Calculated properties

formula & case & functional & remark & log10 of the uptake rate on TiN(100) over that on Si3N4 at 150 °C & log10 of the uptake rate on TiN(100) over that on Si3N4 at 250 °C & log10 of the uptake rate on TiN(100) over that on Si3N4 at 350 °C \\
\hline
clean TiN(100) slab versus an a-Si3N4 slab with mixed termination (4.3 NH2 + 4.3 NH per nm²) & initial uptake of RuO4 after the inhibitor pivalic acid (100 Pa; a full layer wherever it stays), P_prec = 10 Pa & transition-state theory on rev-vdW-DF2//r²SCAN+rVV10 (no better than guessing on published processes) & this method missed its lab check on sticking probabilities; first steps on ideal surfaces, not a film's selectivity; one patch of a glass that a learned potential made; the slab has a lower form; this approach missed its lab check on selectivity; uptake on Si3N4 is rough; uptake on TiN(100) is rough & 2.3 & 1.7 & 1.0 \\